Crystal	Space group	Functional	Calculated band gap [eV]
platinum copper germanide (Pt3CuGe6)	#166	r2SCAN	0.00